First-principles data

Crystal	System	Functional	Remark	Result
amorphous indium-zinc oxide (1:3 In:Zn)	O atom (bonded to 1 In and 3 Zn; 2.99 Å from the defect) at interstitial H (charge +1; as a hydroxyl; nearest metals Zn at 2.4 Å, Zn at 2.5 Å, Zn at 2.6 Å, In at 2.7 Å and Zn at 2.8 Å)	HSE06 on r2SCAN geometries	such values missed their lab check; a learned potential made the glass; includes a lasting rearrangement of the glass	¹⁷O quadrupolar coupling constant C_Q -3.34 MHz
amorphous InGaZnO4 generated with a cooling rate of 3 K/ps	O atom (bonded to 1 In, 1 Ga and 1 Zn; to 1 In, 1 Ga and 2 Zn without the defect; 3.38 Å from the defect) at an O vacancy holding one H (charge +1; as H on metal; the missing O was bonded to 2 Ga and 2 Zn; nearest metals Zn at 1.6 Å, Zn at 2.2 Å, Ga at 2.3 Å, Ga at 2.6 Å and Ga at 3.5 Å)	HSE06 on r2SCAN geometries	such values missed their lab check; a learned potential made the glass	¹⁷O quadrupolar coupling constant C_Q 3.57 MHz
amorphous In-Ga-Zn oxide (In:Ga:Zn = 5:1:6)	O atom (bonded to 1 In and 2 Zn; to 1 In and 3 Zn without the defect; 2.85 Å from the defect) at interstitial H (charge +1; as a hydroxyl; nearest metals Zn at 2.4 Å, Zn at 2.6 Å, In at 2.7 Å, In at 2.9 Å and Zn at 3.0 Å)	LAK on r2SCAN geometries	such values missed their lab check; a learned potential made the glass; the sign means little, as η is near 1	¹⁷O quadrupolar coupling constant C_Q -2.59 MHz
amorphous gallium-zinc oxide (5:1 Ga:Zn)	O atom (bonded to 2 Ga and 1 Zn at 1.84 to 1.94 Å), defect-free, quenched sample 2	r2SCAN with semicore states	such values missed their lab check; a learned potential made the glass	¹⁷O quadrupolar coupling constant C_Q 4.13 MHz
amorphous indium gallium zinc oxide with an atomic ratio of In:Ga:Zn = 2:2:1	O atom (bonded to 2 In and 1 Ga; 3.18 Å from the defect) at interstitial H (charge +1; as a hydroxyl; nearest metals Zn at 2.4 Å, Zn at 2.4 Å, In at 2.7 Å, In at 3.4 Å and Ga at 3.5 Å)	HSE06 on r2SCAN geometries	such values missed their lab check; a learned potential made the glass	¹⁷O quadrupolar coupling constant C_Q 4.68 MHz
amorphous indium gallium zinc oxide with an atomic ratio of In:Ga:Zn = 10:1:1	O atom (bonded to 2 In and 1 Ga at 1.88 to 2.08 Å), defect-free, quenched sample 2	LAK on r2SCAN geometries	such values missed their lab check; a learned potential made the glass	¹⁷O quadrupolar coupling constant C_Q 2.06 MHz
amorphous indium gallium zinc oxide with an atomic ratio of In:Ga:Zn = 2:1:1	O atom (bonded to 2 In and 1 Ga; 3.05 Å from the defect) at an O vacancy holding one H (charge -1; as H on metal; the missing O was bonded to 3 In and 1 Zn; nearest metals Zn at 1.9 Å, In at 2.2 Å, In at 2.2 Å, In at 2.8 Å and Zn at 3.5 Å)	r2SCAN meta-GGA	such values missed their lab check; a learned potential made the glass; it may ionize in a larger cell; metals trap two of the electrons, and in HSE06 such forms are almost never as stable as charge +1	¹⁷O quadrupolar coupling constant C_Q 4.26 MHz; quadrupolar asymmetry parameter η_Q 0.31
amorphous indium-zinc oxide (2:1 In:Zn)	O atom (bonded to 3 In and 1 Zn; 3.87 Å from the defect) at interstitial H (charge -1; as H on metal; nearest metals Zn at 1.7 Å, In at 2.0 Å, Zn at 2.7 Å, In at 2.8 Å and In at 3.2 Å)	HSE06 on r2SCAN geometries	such values missed their lab check; a learned potential made the glass; usually not the lowest form at this charge	¹⁷O quadrupolar coupling constant C_Q 2.28 MHz
amorphous indium gallium zinc oxide with an atomic ratio of In:Ga:Zn = 2:1:3	O atom (bonded to 1 In, 1 Ga and 1 Zn; 3.46 Å from the defect) at interstitial H (charge -1; as H on metal; nearest metals Zn at 1.6 Å, Zn at 1.7 Å, In at 2.9 Å, In at 3.1 Å and Zn at 3.3 Å)	r2SCAN meta-GGA	such values missed their lab check; a learned potential made the glass; usually not the lowest form at this charge	¹⁷O quadrupolar coupling constant C_Q 4.10 MHz; quadrupolar asymmetry parameter η_Q 0.88
amorphous In-Ga-Zn oxide (In:Ga:Zn = 1:2:1)	O atom (bonded to 2 Ga and 1 Zn at 1.83 to 1.90 Å), defect-free, quenched sample 4	r2SCAN meta-GGA	such values missed their lab check; a learned potential made the glass	¹⁷O quadrupolar coupling constant C_Q 5.57 MHz; quadrupolar asymmetry parameter η_Q 0.21
amorphous In-Ga-Zn oxide (In:Ga:Zn = 1:3:6)	O atom (of a hydroxyl; neighbours Ga at 1.91 Å (which has 5 O), In at 2.23 Å (6 O), Zn at 2.24 Å (6 O); H at 0.994 Å; 0.99 Å from the defect) at interstitial H (charge +1; as a hydroxyl; nearest metals Ga at 2.3 Å, Zn at 2.5 Å, In at 2.6 Å, In at 2.9 Å and Ga at 2.9 Å)	HSE06 on r2SCAN geometries	such values missed their lab check; a learned potential made the glass	¹⁷O quadrupolar coupling constant C_Q -5.41 MHz; quadrupolar asymmetry parameter η_Q 0.55
amorphous indium gallium zinc oxide with an atomic ratio of In:Ga:Zn = 5:1:3	O atom (bonded to 2 In and 2 Zn; 3.95 Å from the defect) at interstitial H (charge -1; as a hydroxyl; nearest metals Zn at 2.4 Å, Ga at 2.5 Å, In at 2.6 Å, In at 2.7 Å and In at 2.8 Å)	r2SCAN meta-GGA	such values missed their lab check; a learned potential made the glass; metals trap two of the electrons, and in HSE06 such forms are almost never as stable as charge +1	¹⁷O quadrupolar coupling constant C_Q 3.32 MHz; quadrupolar asymmetry parameter η_Q 0.50